First-principles data

- BaMo3Te3 [P63/m]: r2SCAN+rVV10 density 7.39 g/cm³, energy above competing phases 52 meV/atom, cohesive energy 4.69 eV/atom, states at Fermi level 0.42 per eV per atom
- Mn$_2$Sr$_4$O$_7$ [C2/m, No. 12]: r2SCAN meta-GGA largest atomic moment 2.96 μB, magnetisation 0.00 T, lead of parallel spins over the best other order -197 meV per magnetic atom
- U4CPS2 [R-3m]: HSE06 hybrid DFT largest atomic moment 2.29 μB, magnetisation 0.07 T, lead of parallel spins over the best other order -20 meV per magnetic atom
- CdAgTlS$_2$ [I$\bar{4}$m2, No. 119]: r2SCAN meta-GGA volume 24.1 Å³ per atom